compound & symmetry & theory & remark & result \\
\hline
SrNd2O4 & Pnma & HSE06 & 4f levels left out & calculated band gap 4.8 eV \\
Mn3BiN & P-4m2 & r2SCAN & - & volume 16 Å³/atom \\
BaNb3O6 & P4/mmm & r2SCAN & - & net magnetic moment 0.0 μB/atom \\
CdMn2O4 & I4_1/a & r2SCAN & - & volume 12 Å³/atom \\